First-principles data

DFT (r2SCAN) predicts that ThPtSn (P63mc) has an E_form of -1.08 eV/atom.
r²SCAN+U predicts that Ni2O3 (No. 9) has an E_form of -0.88 eV/atom. In the lab, Ni2O3 (phase not stated) shows a formation enthalpy of -489.5 kJ/mol, or -1.015 eV/atom.
DFT (PBE) predicts that BaCdS2 (Pnma) has an E_form of -1.38 eV/atom.
DFT (PBE) predicts that CsK2Bi (No. 225) has an E_form of -0.37 eV/atom.